Calculated properties

[transition-state theory on optB88-vdW//r2SCAN+rVV10] bare Ru(0001), reaction CoCp(CO)2 → Co(C5H5)(CO)* + CO* (CoCp(CO)2 = dicarbonyl(cyclopentadienyl)cobalt) at a full inhibitor layer of bis(dimethylamino)dimethylsilane (bound by SiMe2(NMe2)2 → SiC6H17N2* + ½ H2; 1.9 per nm²), less one molecule per cell,, 1.57 nm² cell, gas at 10 Pa (remark: not checked against measurements; from a constrained structure, not a true saddle; the product can fall back, so it assumes a further step that takes 1 s; with estimated vibrations): log10 of the site-normalised net rate (s⁻¹) at 150 °C, parallel reactions not considered = 4.3, log10 of the site-normalised net rate (s⁻¹) at 250 °C, parallel reactions not considered = 4.1, log10 of the site-normalised net rate (s⁻¹) at 350 °C, parallel reactions not considered = 3.8
[transition-state theory on optB88-vdW//r2SCAN+rVV10] clean tungsten (110) surface, reaction Ru(tmm)(CO)3 → Ru(tmm)(CO)2* + CO* (Ru(tmm)(CO)3 = tricarbonyl(trimethylenemethane)ruthenium) at a full inhibitor layer of pyridine (bound by pyridine → C5H4N* + ½ H2; 4.7 per nm²), less one molecule per cell,, 1.48 nm² periodic slab, gas held at 10 Pa (remark: not checked against measurements; from a constrained structure, not a true saddle; the final products' energy is unknown; with estimated vibrations): log10 of the site-normalised net rate (s⁻¹) at 150 °C, parallel reactions not considered = -18.3, log10 of the site-normalised net rate (s⁻¹) at 250 °C, parallel reactions not considered = -15.4, log10 of the site-normalised net rate (s⁻¹) at 350 °C, parallel reactions not considered = -13.4
[transition-state theory on ωB97M-V//r2SCAN+rVV10] a-SiO2 (4.1 OH/nm²), reaction C4H11O3Si* + H* → Si(nBu)(OH)3 at a full inhibitor layer of butyltrihydroxysilane (bound by Si(nBu)(OH)3 + H* → SiC4H11O2* + H2O; 2.8 per nm²), lateral cell area: 1.45 nm² (remark: r2SCAN+rVV10 missed its lab check on layers' densities and losses; a higher saddle may lie on the way; one patch of a glass that a learned potential made; the saddle covers only part of the step; the slab has a lower form): log10 of the site-normalised net rate (s⁻¹) at 150 °C, parallel reactions not considered = -13.8, log10 of the site-normalised net rate (s⁻¹) at 250 °C, parallel reactions not considered = -7.2, log10 of the site-normalised net rate (s⁻¹) at 350 °C, parallel reactions not considered = -2.7, log10 of the site-normalised net rate (s⁻¹) at 450 °C, parallel reactions not considered = 0.4
[transition-state theory on rev-vdW-DF2//r2SCAN+rVV10] clean copper (111) surface, reaction Hf(NMe2)4 → C8H23HfN4* + H* (by C-H scission; Hf(NMe2)4 = tetrakis(dimethylamido)hafnium) at a full inhibitor layer of butyl(dimethylamino)dimethylsilane (bound by SiMe2(nBu)(NMe2) → SiC8H20N* + ½ H2; 1.3 per nm²), 1.48 nm² periodic slab, gas held at 10 Pa (remark: not checked against measurements; assumes that the H is carried off; with estimated vibrations): log10 of the site-normalised net rate (s⁻¹) at 150 °C, parallel reactions not considered = -13.7, log10 of the site-normalised net rate (s⁻¹) at 250 °C, parallel reactions not considered = -12.2, log10 of the site-normalised net rate (s⁻¹) at 350 °C, parallel reactions not considered = -11.0